Simulation summary

Within DD-PBE0, N on O's site in amorphous InGaZnO4 (at an O site originally bonded to Ga at 1.92 Å, Zn at 1.94 Å, Zn at 1.99 Å, Zn at 2.06 Å, Fermi level at the conduction band minimum, against ½N2 and ½O2) (remark: a learned potential made the glass; not checked against measurements, and a related check on crystals missed; a single hole may be bound too weakly; one site in one model) is found to have a formation energy (charge 0) of 5.00 eV.

Bis(ethylbenzene)molybdenum adsorbed on a full inhibitor layer of 3-hexyne (bound by hexyne → C6H9* + ½ H2; 3.4 per nm²), less one molecule per cell, on bare W(110) (1.48 nm² cell, gas at 10 Pa) was studied in transition-state theory on r2SCAN+rVV10 (remark: not checked against measurements; a structure isn't fully relaxed; with estimated vibrations), where its log10 of the equilibrium fractional coverage by the intact molecule, ignoring reactions (250 °C) equals -5.2.

Within r2SCAN + Boltzmann transport with a constant mean free path, YNi4As2 (space group P42/mnm) (r2SCAN structure) (remark: not checked against measurements) is found to have a transverse orbital magnetoresistance Δρ/ρ (averaged over three axes, with field times mean free path at 100 T nm) of 3.3 %, a transverse orbital magnetoresistance Δρ/ρ (averaged over three axes, with field times mean free path at 1000 T nm) of 58 %, a longitudinal orbital magnetoresistance Δρ/ρ (averaged over three axes, with field times mean free path at 100 T nm) of 1.7 % and a longitudinal orbital magnetoresistance Δρ/ρ (averaged over three axes, with field times mean free path at 1000 T nm) of 24 %.

an overlayer of O atoms on β-Mo<sub>2</sub>N(001) (mixed Mo/N termination) (periodic surface cell of 1.08 square nanometres) was studied in rev-vdW-DF2, where its work function (0.9 per nm²) equals 4.22 eV, its mean Bader charge per adsorbate (0.9 per nm²) equals -1.05 e, its work function (3.7 per nm²) equals 4.55 eV, its mean Bader charge per adsorbate (3.7 per nm²) equals -1.06 e, its work function (5.6 per nm²) equals 4.69 eV and its mean Bader charge per adsorbate (5.6 per nm²) equals -1.07 e.